Relaxed structures from a DFT study of Ba on In's site in InAlP2 (P-4m2)

They can include metastable forms and reference structures, such as a clean host or a free molecule. Learned potentials proposed many of the starting structures, and made any amorphous part.

A periodic cell (Al24BaIn23P48, charge -1), relaxed in r2SCAN:
96
Lattice="0 8.0328 11.3876 8.0328 -12.0491 0 8.0328 12.0491 0" pbc="T T T"
In 8.039 -7.933 0.014
In 4.008 -4.012 0.004
In 8.034 -3.97 0.02
In 12.053 -4.012 0.008
In 8.036 0.001 0.008
In 4.015 4.022 0.004
In 8.037 3.971 0
In 12.056 4.018 0.004
In 8.029 7.936 0.02
Ba 8.045 12.014 0.223
P 3.997 -1.995 1.55
P 4.003 2.007 1.548
P 8.04 -5.943 1.583
P 8.031 -1.979 1.575
P 12.061 -1.998 1.553
P 8.036 1.984 1.554
P 12.066 2.009 1.552
P 8.036 5.938 1.569
P 4.021 6.029 1.56
P 12.05 6.026 1.556
P 8.04 -9.651 1.818
P 8.025 9.612 1.865
Al 6.019 2 2.832
Al 10.047 2 2.836
Al 6.019 -5.998 2.872
Al 10.056 -5.997 2.88
Al 6.006 -1.998 2.852
Al 10.052 -2 2.856
Al 2.029 2.109 2.911
Al 14.045 2.106 2.906
Al 6.023 6.01 2.866
Al 10.047 6.011 2.866
Al 5.996 9.952 2.927
Al 10.059 9.954 2.926
P 1.99 0.017 4.102
P 6.017 0.011 4.138
P 10.05 0.009 4.139
P 14.08 0.014 4.094
P 6.044 3.993 4.134
P 10.034 3.992 4.136
P 6.021 -3.994 4.165
P 10.055 -3.994 4.17
P 2.078 4.081 4.225
P 13.998 4.078 4.217
P 5.965 7.97 4.232
P 10.102 7.973 4.228
In 8.036 -8.021 5.683
In 8.038 -4.006 5.711
In 3.984 0.025 5.658
In 8.033 0.013 5.681
In 12.088 0.03 5.652
In 4.086 4.03 5.731
In 8.038 4.02 5.7
In 11.995 4.034 5.728
In 8.034 8.023 5.694
In 8.031 12.053 5.676
In 3.989 8.006 5.78
In 12.083 8.009 5.769
P 8.03 -6.032 7.243
P 8.031 -1.978 7.233
P 4.016 2.003 7.25
P 8.031 2.013 7.247
P 12.05 2.008 7.245
P 8.036 10.045 7.234
P 4.05 10.099 7.203
P 12.022 10.088 7.205
P 8.032 14.06 7.234
P 4.046 5.986 7.282
P 8.034 6.023 7.259
P 12.019 5.994 7.275
Al 5.989 -1.985 8.495
Al 10.075 -1.976 8.485
Al 10.042 2.01 8.545
Al 2.022 6.02 8.516
Al 14.034 6.021 8.52
Al 10.04 10.046 8.531
Al 6.029 10.054 8.53
Al 6.024 14.065 8.541
Al 10.035 14.062 8.54
Al 6.022 2.007 8.55
Al 6.038 6.029 8.566
Al 10.029 6.032 8.565
P 13.89 8.048 9.64
P 2.185 8.056 9.625
P 6.032 0.005 9.841
P 10.041 0.009 9.835
P 1.996 4.017 9.84
P 10.038 4.019 9.848
P 14.063 4.017 9.844
P 6.06 8.047 9.837
P 10.016 8.045 9.843
P 10.045 12.049 9.834
P 6.029 12.054 9.837
P 6.03 4.017 9.851
In 4.021 8.041 11.339
In 12.053 8.04 11.351

A periodic cell (Al24BaIn23P48, charge -1), relaxed in r2SCAN:
96
Lattice="0 8.0328 11.3876 8.0328 -12.0491 0 8.0328 12.0491 0" pbc="T T T"
In 8.045 -7.973 0.013
In 4.018 -4.017 0.004
In 8.04 -3.99 0.011
In 12.066 -4.018 0.004
In 8.044 7.965 0.024
Ba 7.97 12.023 0.121
P 12.069 -2.005 1.548
P 4.012 2.002 1.544
P 8.04 1.984 1.54
P 12.075 1.994 1.535
P 8.036 5.956 1.55
P 8.038 -5.973 1.561
P 4.009 -2.007 1.551
P 8.04 -1.998 1.564
P 4.02 6.019 1.553
P 12.055 6.02 1.551
P 8.053 -9.697 1.807
P 8.045 9.671 1.84
Al 6.019 -2.008 2.848
Al 10.057 -2.007 2.849
Al 6.029 1.993 2.826
Al 10.053 1.986 2.82
Al 10.043 5.999 2.848
Al 6.026 -6.014 2.859
Al 10.047 -6.009 2.86
Al 2.037 2.088 2.907
Al 14.057 2.088 2.895
Al 6.027 6.003 2.85
Al 6.012 9.957 2.917
Al 10.07 9.964 2.924
P 2.001 0.012 4.108
P 6.026 0.003 4.135
P 10.06 0.002 4.138
P 14.084 0.007 4.093
P 6.049 3.988 4.125
P 10.027 3.978 4.119
P 6.026 -4.01 4.153
P 10.051 -4.006 4.158
P 2.072 4.071 4.208
P 14.017 4.062 4.205
P 5.972 7.965 4.212
P 10.102 7.962 4.205
In 8.036 -4.021 5.702
In 3.995 0.031 5.656
In 8.04 0.001 5.681
In 12.094 0.024 5.657
In 0.01 4.026 5.685
In 4.082 4.011 5.713
In 8.04 4.006 5.693
In 11.996 4.002 5.698
In 8.039 8.009 5.682
In 8.04 12.053 5.678
In 3.99 7.998 5.76
In 12.084 8.001 5.752
P 8.034 -6.035 7.248
P 8.036 -1.997 7.23
P 8.04 2.002 7.248
P 12.012 5.969 7.242
P 8.036 10.033 7.22
P 4.049 10.081 7.199
P 12.015 10.084 7.186
P 8.039 14.059 7.238
P 4.027 2.002 7.255
P 12.054 2 7.25
P 4.051 5.975 7.265
P 8.035 6.009 7.252
Al 5.979 -1.988 8.469
Al 10.081 -1.994 8.485
Al 10.048 2 8.548
Al 2.038 6.012 8.514
Al 14.02 5.996 8.495
Al 6.031 10.04 8.524
Al 10.037 10.043 8.523
Al 6.033 14.06 8.543
Al 10.044 14.056 8.544
Al 6.032 1.993 8.55
Al 6.038 6.021 8.562
Al 10.033 6.018 8.554
P 2.19 8.042 9.631
P 13.809 8.035 9.569
P 6.044 -0.015 9.838
P 10.043 -0.008 9.833
P 2.007 4.014 9.842
P 6.033 4.005 9.845
P 10.049 4.009 9.848
P 14.077 4.014 9.845
P 6.041 8.038 9.833
P 10.006 8.036 9.828
P 6.029 12.043 9.829
P 10.051 12.042 9.835
In 12.034 8.026 11.341
In 4.01 8.031 11.355
In 8.025 8.023 11.385
In 4.019 12.045 11.385
In 8.038 12.012 11.376
In 12.066 12.045 11.383

A periodic cell (Al24BaIn23P48, charge +1), relaxed in r2SCAN:
96
Lattice="0 8.0328 11.3876 8.0328 -12.0491 0 8.0328 12.0491 0" pbc="T T T"
In 4.002 -4.001 0.013
In 8.034 -4.029 0.03
In 4.028 4.021 0.017
In 8.027 4.003 0.003
In 8.129 -8.064 0.11
In 7.864 -0.044 0.06
In 8.045 8.049 0.058
P 12.114 -1.967 1.503
P 8.03 1.99 1.543
P 12.114 2.014 1.53
P 8.019 6 1.548
P 12.053 6.027 1.55
P 8.104 -10.048 1.648
P 8.051 -6.016 1.591
P 4.02 -1.992 1.56
P 8.041 -2.036 1.592
P 4.018 2.008 1.567
P 4.022 6.039 1.554
P 8.089 9.926 1.727
Al 6.018 -2.039 2.846
Al 10.088 -1.989 2.834
Al 6.029 2.015 2.833
Al 10.062 2.004 2.794
Al 10.034 6.018 2.83
Al 6.025 -6.035 2.852
Al 10.062 -6.01 2.877
Al 2.035 2.038 2.901
Al 14.14 2.033 2.873
Al 6.017 6.019 2.858
Al 6.073 9.997 2.901
Al 10.083 10 2.898
P 10.07 -3.99 4.144
P 6.099 -0.019 4.136
P 10.119 0.025 4.106
P 14.088 0.001 4.139
P 6.017 3.999 4.141
P 10.002 3.99 4.083
P 6.024 -4.027 4.152
P 2.023 -0.027 4.201
P 2.041 4.039 4.197
P 14.039 4.024 4.164
P 5.978 8 4.184
P 10.035 8.001 4.167
In 4.083 0.217 5.577
In 11.99 3.899 5.621
In 12.031 7.894 5.642
In 8.029 -8.001 5.699
In 8.046 -3.994 5.675
In 12.102 -0.008 5.697
In 8.133 0.067 5.655
In 4.042 4.009 5.725
In 8.028 4.026 5.675
In 4.003 8.002 5.748
In 8.012 8.028 5.691
In 8.023 12.067 5.73
P 11.886 5.888 7.148
P 8.154 -1.946 7.177
P 8.066 2.035 7.241
P 7.965 6.018 7.232
P 4.058 10.047 7.234
P 8.024 10.036 7.244
P 7.993 -5.979 7.252
P 4.049 1.982 7.33
P 12.063 1.987 7.264
P 3.989 5.985 7.275
P 8.033 14.09 7.253
P 12.122 9.599 7.588
Al 13.895 6.009 8.312
Al 6.226 -1.679 8.448
Al 9.94 5.963 8.534
Al 10.118 -2.019 8.552
Al 10.057 1.994 8.561
Al 6.097 2.075 8.581
Al 1.992 6.053 8.564
Al 5.984 6.052 8.565
Al 9.938 9.99 8.63
Al 6.024 10.064 8.562
Al 6.034 14.123 8.561
Al 10.015 14.059 8.572
P 13.234 8.346 9.068
P 10.059 -0.01 9.85
P 14.065 4.144 9.836
P 1.96 8.049 9.787
P 9.809 7.962 9.844
P 10.047 12.033 9.842
P 6.029 12.091 9.841
P 6.108 0.113 9.919
P 1.994 4.024 9.85
P 10.031 3.995 9.859
P 6.027 4.061 9.87
P 5.93 8.056 9.852
Ba 15.344 7.918 11.119
In 12.054 4.025 11.383
In 3.889 8.045 11.383
In 11.774 8.088 11.352
In 12.061 12.061 11.381

A periodic cell (Al12BaIn11P24, charge +1), relaxed in r2SCAN with forces of up to 0.20 eV/Å left:
48
Lattice="-4.0164 -8.0328 -5.6938 4.0164 -8.0328 5.6938 -8.0328 4.0164 5.6938" pbc="T T T"
Al -2.065 -10.081 -2.819
Al -6.208 -6.093 -2.756
Al -1.95 -5.941 -2.654
P -5.95 -4.02 -1.571
P -2.011 -12.096 -1.539
P -6.059 -8.088 -1.523
P -2.013 -8.036 -1.543
P -1.961 -3.932 -1.443
In -0.056 -11.859 0.025
In -4.025 -8.017 -0.027
In 0.002 -7.947 0.003
In -7.914 -4.102 0.04
In -3.979 -4.043 0.078
In 0.05 -3.906 0.091
P -3.973 -10.058 1.48
P -8.101 -2.046 1.546
P 0.009 -9.923 1.586
P -8.072 -6.1 1.566
P -4.048 -6.079 1.584
P -0.016 -5.973 1.56
P -4.047 -2.028 1.577
P -0.015 -1.932 1.609
P -0.098 -13.503 2.066
Al -5.986 -10.056 2.705
Al -2.015 -10.024 2.832
Al -6.059 -2.079 2.849
Al -2.011 -2.054 2.848
Al -6.066 -6.105 2.865
Al -2.017 -6.055 2.852
Al 1.979 -6.089 2.851
P -5.579 -12.173 3.769
P -2.007 -8.06 4.143
P 2.089 -8.053 4.124
P -6.052 -4.084 4.131
P -2.032 -4.055 4.137
P -6.054 -0.074 4.136
P -6.065 -8.146 4.169
In 0.082 -8.141 5.611
In -4.009 -8.076 5.673
In -4.031 -4.069 5.672
In -0.021 -4.065 5.664
In -4.053 -0.073 5.697
Ba -7.457 -11.388 5.76
P 0.001 -6.119 7.149
P -4.039 -6.082 7.212
P -4.037 -2.075 7.238
Al -2.005 -6.214 8.413
Al -6.002 -5.996 8.558

A periodic cell (Al24BaIn23P48, atomic moments summing to 0.5 μB), relaxed in r2SCAN:
96
Lattice="0 8.0328 11.3876 8.0328 -12.0491 0 8.0328 12.0491 0" pbc="T T T"
In 8.062 -7.907 0.022
In 4.014 -3.999 0.012
In 8.037 -3.955 0.012
In 12.056 -4.008 0.003
In 7.968 0.019 0.013
Ba 15.598 0.392 0.021
In 4.021 4.028 0.012
In 8.031 4.034 0.002
In 12.052 4.029 0.003
In 8.055 8.078 0.041
P 8.043 2.022 1.545
P 12.093 2.002 1.538
P 8.03 6.035 1.547
P 8.034 -5.937 1.583
P 4.012 -1.993 1.558
P 8.034 -1.973 1.574
P 12.075 -2.003 1.561
P 4.037 2.015 1.552
P 4.021 6.038 1.561
P 12.049 6.031 1.556
P 8.054 9.998 1.642
P 8.091 -9.569 1.945
Al 6.042 2.02 2.847
Al 10.052 1.998 2.827
Al 10.031 6.026 2.846
Al 6.011 -5.989 2.865
Al 10.057 -5.993 2.873
Al 6.014 -1.985 2.854
Al 10.054 -1.991 2.855
Al 6.031 6.03 2.856
Al 6.068 10.002 2.877
Al 10.039 10.019 2.869
Al 2.12 2.079 2.962
Al 14.031 2.093 2.965
P 2.01 0.015 4.135
P 6.035 0.022 4.146
P 10.056 0.014 4.144
P 14.072 0.012 4.127
P 6.039 4.019 4.145
P 10.022 3.998 4.112
P 6.018 -3.988 4.157
P 10.049 -3.989 4.162
P 2.085 4.088 4.227
P 14.013 4.091 4.22
P 6.001 8.013 4.182
P 10.051 8.015 4.164
In 8.028 -4.008 5.7
In 8.042 0.014 5.692
In 12.069 0.02 5.686
In 4.008 0.063 5.665
In 0.018 4.026 5.696
In 8.037 4.013 5.698
In 11.977 3.996 5.699
In 4.009 8.035 5.737
In 8.033 8.029 5.697
In 12.045 8.033 5.706
In 8.041 12.071 5.691
In 4.085 4.046 5.756
P 8.042 -6.024 7.24
P 8.032 -1.995 7.244
P 8.019 6.02 7.248
P 11.995 5.999 7.212
P 4.026 10.077 7.233
P 8.01 10.052 7.231
P 11.979 10.098 7.176
P 4.034 2.017 7.276
P 8.043 2.01 7.257
P 12.049 2.005 7.261
P 4.031 6.033 7.285
P 8.039 14.068 7.251
Al 5.954 -1.957 8.415
Al 14.024 5.909 8.44
Al 10.064 -2.032 8.532
Al 10.015 6.019 8.543
Al 6.013 10.047 8.547
Al 10.007 10.069 8.528
Al 6.042 2.002 8.563
Al 10.045 2.008 8.558
Al 2.018 6.044 8.556
Al 6.026 6.035 8.571
Al 6.031 14.064 8.551
Al 10.044 14.076 8.555
P 13.553 7.985 9.41
P 10.047 -0.01 9.842
P 2.009 4.028 9.848
P 10.042 4.022 9.849
P 2.005 8.038 9.774
P 9.938 8.048 9.811
P 6.025 12.056 9.839
P 10.044 12.06 9.844
P 6.044 -0.033 9.853
P 6.031 4.015 9.855
P 14.077 4.008 9.86
P 5.985 8.046 9.851
In 3.939 8.038 11.372
In 11.903 8.012 11.374

A periodic cell (Al12BaIn11P24, atomic moments summing to 0.5 μB), relaxed in r2SCAN:
48
Lattice="-4.0164 -8.0328 -5.6938 4.0164 -8.0328 5.6938 -8.0328 4.0164 5.6938" pbc="T T T"
Al -6.115 -5.997 -2.74
P -1.98 -12.156 -1.572
P -5.997 -8.059 -1.57
P -1.965 -8.069 -1.587
P -6.016 -3.976 -1.499
P -1.936 -3.957 -1.501
In -3.969 -8.039 -0.048
In -8.05 -4.072 -0.001
In -3.971 -4.035 0.013
P -3.963 -10.059 1.461
P 0.006 -10.003 1.502
P -8.027 -6.095 1.534
P -4.005 -6.065 1.533
P -0.012 -5.972 1.47
P -8.037 -2.045 1.535
P -3.984 -2.032 1.545
P 0.041 -2.031 1.641
P 0.017 -13.451 2.061
Al -5.958 -10.14 2.733
Al -1.999 -10.052 2.811
Al -6.019 -6.107 2.819
Al -1.986 -6.045 2.813
Al -6.002 -2.078 2.819
Al -1.966 -2.062 2.845
Al -10.022 -6.108 2.856
Al -9.915 -1.964 2.984
P -5.791 -12.174 3.885
P 1.925 -8.102 3.921
P -6.021 -8.151 4.101
P -2.006 -8.058 4.098
P -6.01 -4.09 4.103
P -2.002 -4.063 4.134
P -5.995 -0.065 4.096
In -4.002 -8.092 5.64
In 0.061 -8.136 5.58
In -8.028 -7.923 5.642
In -4.006 -4.092 5.666
In 0.023 -4.076 5.661
In -8 -3.973 5.669
In -3.997 -0.066 5.664
In -7.955 0.114 5.702
Ba -7.929 -11.544 5.77
P 0.082 -6.133 7.141
P -3.979 -6.108 7.19
P -4 -2.077 7.2
Al -1.925 -6.148 8.424
Al -6.054 -2.077 8.438
Al -5.997 -6.07 8.456

A periodic cell (Al24BaIn23P48, atomic moments summing to 0.5 μB), relaxed in r2SCAN:
96
Lattice="0 8.0328 11.3876 8.0328 -12.0491 0 8.0328 12.0491 0" pbc="T T T"
In 4.025 4.026 0.001
In 12.052 4.027 0.003
In 8.038 8.072 0.013
Ba 8.172 -11.56 0.118
P 4.002 -2.004 1.547
P 12.064 -1.999 1.549
P 4.002 2.001 1.531
P 8.039 2.02 1.534
P 12.05 1.999 1.527
P 4.026 6.033 1.547
P 8.04 6.032 1.536
P 12.051 6.035 1.55
P 8.039 -5.914 1.591
P 8.04 -1.969 1.563
P 8.033 9.983 1.625
P 8.022 -9.4 2.048
Al 6.014 -1.992 2.838
Al 10.058 -1.991 2.845
Al 6.03 1.998 2.82
Al 10.039 2.006 2.832
Al 6.039 6.027 2.84
Al 10.037 6.028 2.844
Al 6.005 -5.985 2.869
Al 10.07 -5.984 2.865
Al 6.045 10.006 2.853
Al 10.018 10.005 2.858
Al 2.103 2.094 2.977
Al 13.948 2.089 2.961
P 2.003 0.013 4.122
P 6.027 0.011 4.131
P 10.046 0.015 4.138
P 14.077 0.013 4.111
P 6.053 4 4.106
P 10.029 4.007 4.121
P 6.024 -3.984 4.153
P 10.055 -3.987 4.157
P 2.07 4.099 4.229
P 14.001 4.09 4.223
P 6.012 8.013 4.162
P 10.067 8.014 4.165
In 8.032 -8.022 5.703
In 8.038 -4.017 5.697
In 4.012 0.023 5.667
In 8.034 0.002 5.685
In 12.073 0.039 5.659
In 4.109 4.011 5.714
In 8.038 4.011 5.689
In 11.976 4.027 5.731
In 4.024 8.024 5.719
In 8.038 8.026 5.684
In 12.058 8.03 5.717
In 8.036 12.062 5.687
P 8.035 -6.03 7.236
P 8.035 -2.002 7.234
P 8.035 2.004 7.244
P 4.065 5.995 7.233
P 8.038 6.02 7.241
P 12.022 6.019 7.248
P 8.04 10.044 7.225
P 4.064 10.089 7.191
P 12.02 10.075 7.206
P 8.041 14.06 7.243
P 4.029 2 7.252
P 12.04 2.009 7.257
Al 5.985 -2.036 8.486
Al 10.092 -2.009 8.456
Al 6.032 1.996 8.548
Al 10.034 1.997 8.549
Al 2.041 5.963 8.474
Al 6.042 6.027 8.548
Al 14.04 6 8.506
Al 10.037 10.044 8.532
Al 6.039 10.052 8.528
Al 6.027 14.061 8.539
Al 10.047 14.055 8.545
Al 10.034 6.027 8.551
P 2.248 7.995 9.578
P 13.957 8.004 9.676
P 6.029 -0.031 9.838
P 10.041 -0.032 9.843
P 2.007 4.006 9.833
P 6.031 4.014 9.837
P 10.049 4.012 9.842
P 14.071 4.011 9.83
P 6.063 8.048 9.829
P 10.039 8.041 9.834
P 10.048 12.046 9.835
P 6.03 12.052 9.832
In 4.043 8.013 11.348
In 12.079 8.015 11.343
In 8.03 0.182 11.38
In 4.015 4.024 11.381
In 12.067 4.03 11.384
In 8.039 4.088 11.384
In 8.05 8.055 11.384
In 8.038 12.065 11.382

A periodic cell (Al12BaIn11P24, atomic moments summing to 0.5 μB), relaxed in r2SCAN:
48
Lattice="-4.0164 -8.0328 -5.6938 4.0164 -8.0328 5.6938 -8.0328 4.0164 5.6938" pbc="T T T"
Al -6.015 -5.946 -2.777
P -5.968 -8.045 -1.581
P -1.986 -8.036 -1.594
P -1.954 -12.154 -1.494
P -6.045 -3.974 -1.474
P -1.975 -3.935 -1.502
In -3.976 -12.087 0.043
In -7.988 -8.036 -0.015
In -3.97 -8.05 -0.01
In -8.102 -3.976 -0.01
In -3.999 -4.015 0.014
Ba -0.148 -0.267 0.489
P -0.009 -10.053 1.505
P -3.995 -10.044 1.533
P -0.01 -6.061 1.509
P -8.009 -6.02 1.534
P -3.996 -6.038 1.535
P -3.967 -1.997 1.549
P -8.017 -1.989 1.575
P 0.043 -13.742 1.802
P 0.053 -2.688 2.044
Al -6.001 -10.075 2.834
Al -1.993 -10.061 2.835
Al -2.001 -6.068 2.839
Al -5.998 -6.029 2.831
Al -5.991 -2.001 2.836
Al -9.982 -1.925 2.918
Al -9.894 -6.12 2.976
Al -2.075 -2.129 2.996
P 1.945 -8.02 3.984
P -6.036 -12.045 4.094
P -2.018 -8.064 4.135
P -5.996 -8.044 4.106
P -6.004 -4.018 4.12
P -5.969 0.016 4.117
P -2.025 -4.128 4.236
In 0.032 -8.03 5.617
In -7.978 -0.086 5.627
In -7.964 -8.053 5.681
In -4.011 -8.034 5.692
In -4.052 -4.055 5.746
In -8.012 -4.049 5.673
P 0.053 -6.074 7.249
P -3.996 -2.003 7.219
P -4.007 -6.056 7.265
Al -6.048 -6.003 8.497
Al -1.966 -5.985 8.528
Al -6.025 -2.029 8.482

A periodic cell (Al24BaIn23P48, atomic moments summing to 0.5 μB), relaxed in r2SCAN:
96
Lattice="0 8.0328 11.3876 8.0328 -12.0491 0 8.0328 12.0491 0" pbc="T T T"
In 4.018 -4.023 0.014
In 8.036 -3.993 0.012
In 12.054 -4.026 0.009
In 8.017 0.001 0.006
In 4.011 4.015 -0.001
Ba 7.908 11.761 0.44
P 4.015 -1.995 1.539
P 12.072 -1.996 1.536
P 4.006 2.011 1.547
P 12.071 2.005 1.542
P 8.035 -5.981 1.559
P 8.041 -1.995 1.561
P 8.036 1.989 1.562
P 8.028 5.928 1.577
P 4.014 6.019 1.557
P 12.052 6.017 1.556
P 8.046 -9.737 1.728
P 8.054 9.351 2.047
Al 6.024 -1.998 2.847
Al 10.055 -1.997 2.85
Al 6.014 1.998 2.836
Al 10.056 1.995 2.833
Al 6.026 -6.011 2.858
Al 10.039 -6.006 2.86
Al 2.022 2.099 2.884
Al 14.06 2.1 2.879
Al 6.006 5.983 2.865
Al 10.053 5.985 2.857
Al 5.927 9.934 2.991
Al 10.158 9.961 2.982
P 6.023 -4.002 4.146
P 1.987 0.018 4.105
P 6.023 0.005 4.138
P 10.058 0.005 4.141
P 14.09 0.004 4.092
P 10.034 3.985 4.143
P 10.047 -4 4.153
P 6.027 3.987 4.151
P 2.048 4.069 4.202
P 14.023 4.063 4.202
P 5.974 7.937 4.25
P 10.085 7.947 4.232
In 8.035 -8.016 5.696
In 8.031 -4.008 5.699
In 3.999 0.028 5.661
In 8.039 0.011 5.683
In 12.08 0.012 5.669
In 4.046 4.028 5.728
In 8.033 4.01 5.701
In 12.015 4.019 5.717
In 8.035 8.008 5.737
In 8.035 12.05 5.691
In 3.959 8.007 5.781
In 12.103 8.015 5.762
P 8.032 -6.02 7.247
P 8.031 -1.988 7.223
P 4.014 2.007 7.249
P 12.058 2.004 7.244
P 8.028 10.045 7.242
P 4.023 10.074 7.232
P 12.021 10.083 7.208
P 8.037 14.061 7.238
P 8.038 2.009 7.251
P 4.023 5.993 7.295
P 8.026 6.001 7.275
P 12.018 5.997 7.267
Al 6 -1.977 8.488
Al 10.042 -2.001 8.521
Al 6.023 2.01 8.543
Al 10.049 2.007 8.543
Al 2.006 6.061 8.547
Al 14.039 6.051 8.516
Al 6.016 10.043 8.538
Al 10.037 10.049 8.534
Al 6.03 14.058 8.537
Al 10.04 14.059 8.541
Al 6.022 6.03 8.577
Al 10.029 6.025 8.569
P 13.967 8.073 9.676
P 6.03 0.009 9.827
P 10.047 0.007 9.828
P 2.016 4.028 9.837
P 10.045 4.012 9.85
P 14.058 4.029 9.833
P 10.014 8.044 9.84
P 2.001 8.064 9.757
P 6.023 12.05 9.834
P 10.045 12.05 9.838
P 6.026 4.013 9.851
P 6.015 8.045 9.85
In 3.957 8.055 11.339
In 12.061 8.054 11.325
In 8.04 15.901 11.349
In 8.041 0.067 11.367
In 8.032 11.99 11.372
In 12.061 12.048 11.383

A periodic cell (Al12BaIn11P24, charge +2, atomic moments summing to 0.5 μB), relaxed in r2SCAN with forces of up to 0.17 eV/Å left:
48
Lattice="-4.0164 -8.0328 -5.6938 4.0164 -8.0328 5.6938 -8.0328 4.0164 5.6938" pbc="T T T"
Al -6.072 -5.971 -2.721
P -5.941 -8.065 -1.614
P -1.983 -12.003 -1.517
P -1.974 -7.998 -1.535
P -6.095 -3.993 -1.461
P -1.982 -3.882 -1.473
In -3.985 -8.057 -0.001
In -7.928 -7.98 -0.047
In -8.168 -3.988 0.025
In -4.04 -4.015 0.02
P -0.074 -10.173 1.503
P -4.003 -10.076 1.508
P -7.98 -6.014 1.537
P -3.974 -6.039 1.516
P -3.945 -1.984 1.514
P -8.011 -1.996 1.594
P 0.09 -2.215 1.741
P 0.066 -13.663 1.906
P 0.124 -6.54 1.938
Al -5.958 -10.089 2.843
Al -2.064 -10.114 2.841
Al -5.976 -6.03 2.814
Al -5.971 -2.026 2.815
Al -2.071 -6.104 2.924
Al -9.923 -5.999 2.881
Al -1.973 -2.113 2.885
Al -9.895 -1.917 2.993
P 1.253 -7.782 3.45
P -6.116 -12.046 4.147
P -2.224 -8.115 4.138
P -6.009 -8.047 4.092
P -5.98 -4.032 4.113
P -5.913 -0.013 4.087
P -2.027 -4.095 4.163
In -7.888 0.28 5.549
In -7.982 -8.082 5.594
In -7.985 -4.153 5.628
In -0.291 -8.016 5.663
Ba 3.254 -7.871 5.741
In -4.025 -4.035 5.702
In -0.013 -4.035 5.676
In -4.135 -8.034 5.771
P 0.043 -6.033 7.223
P -3.878 -1.968 7.15
P -4.018 -6.005 7.272
Al -6.097 -6.021 8.383
Al -5.806 -1.725 8.398
Al -1.975 -5.974 8.544

A periodic cell (Al12BaIn11P24, charge +2, atomic moments summing to 0.5 μB), relaxed in r2SCAN with forces of up to 0.15 eV/Å left:
48
Lattice="-4.0164 -8.0328 -5.6938 4.0164 -8.0328 5.6938 -8.0328 4.0164 5.6938" pbc="T T T"
Ba -3.975 -8.049 -4.679
Al -6.117 -5.905 -2.766
P -5.94 -8.058 -1.684
P -2.019 -8.074 -1.677
P -1.931 -12.174 -1.517
P -6.116 -3.949 -1.47
P -1.995 -3.946 -1.488
In -3.967 -12.085 -0.006
In -3.986 -8.073 -0.049
In -8.183 -4.014 0.001
In -4.035 -4.036 0.011
P -3.97 -10.07 1.506
P 0.033 -10.029 1.549
P -8.014 -6.079 1.477
P -3.959 -6.067 1.489
P 0.06 -6.121 1.522
P -8.052 -1.994 1.521
P -3.98 -2.024 1.513
P 0.007 -13.403 1.875
P 0.027 -2.696 1.862
Al -6.008 -10.075 2.76
Al -1.992 -10.05 2.826
Al -1.961 -6.074 2.801
Al -5.975 -6.047 2.752
Al -6.008 -2.047 2.768
Al -9.911 -6.203 2.895
Al -2.08 -2.173 2.913
Al -9.948 -1.889 2.929
P -6.169 -12.075 4.036
P -5.913 -8.055 4.035
P -5.996 -4.054 4.049
P -5.968 -0.04 4.039
P -1.896 -8.056 4.107
P 2.23 -8.05 4.073
P -1.996 -4.14 4.184
In -7.892 -7.951 5.537
In -3.928 -8.057 5.625
In 0.152 -8.05 5.632
In -8.001 -4.063 5.588
In -7.942 -0.15 5.55
In -3.965 -0.028 5.582
In -4.041 -4.074 5.664
P -3.961 -2.018 7.126
P -4.006 -6.082 7.175
P 0.028 -6.049 7.219
Al -2.024 -6.053 8.461
Al -5.954 -6.025 8.505
Al -5.914 -2.063 8.466

A periodic cell (Al12BaIn11P24, charge +2, net moment 1 μB), relaxed in HSE06 with forces of up to 0.12 eV/Å left:
48
Lattice="-4.0164 -8.0328 -5.6938 4.0164 -8.0328 5.6938 -8.0328 4.0164 5.6938" pbc="T T T"
Al -2.091 -5.967 -2.809
Al -6.025 -5.93 -2.83
Al -2.008 -10.196 -2.554
P -2.011 -8.042 -1.572
P -6.092 -7.875 -1.464
P -2.036 -3.955 -1.516
P -6.034 -3.935 -1.535
P -1.88 -12.226 -1.446
In -4.003 -7.976 -0.028
In -8.12 -7.915 0.019
In -4.037 -3.958 0.027
In -3.896 -12.062 0.054
In -0.123 -4.257 0.064
In -7.965 -3.916 0.067
P 0.037 -10.129 1.52
P -3.942 -9.99 1.479
P 0.059 -6.237 1.527
P -4.044 -5.986 1.53
P -4.191 -1.895 1.507
P -0.028 -14.143 1.631
P -8.198 -5.955 1.592
P -8.139 -1.898 1.552
P -0.355 -2.79 2.324
Al -5.961 -9.896 2.712
Al -1.978 -6.095 2.732
Al -1.961 -9.994 2.819
Al -6.07 -5.998 2.803
Al -6.154 -1.874 2.843
Al -2.365 -1.741 2.921
P -5.663 -11.968 3.808
P -1.596 -3.931 3.802
P -6.019 -3.955 4.034
P 2.196 -8.071 4.143
P -6.02 -7.989 4.105
P -1.957 -8.002 4.117
P -6.142 0.122 4.213
In -3.985 -8.003 5.603
In 0.123 -7.991 5.565
In -8.001 -4.167 5.636
In -4.16 -3.926 5.708
In -7.918 -8.19 5.777
Ba -7.564 3.29 6.024
P -3.993 -5.987 7.137
P 0.034 -6.055 7.211
P -3.989 -1.928 7.184
Al -1.998 -6.037 8.412
Al -6.013 -5.973 8.515
Al -5.97 -2.116 8.55
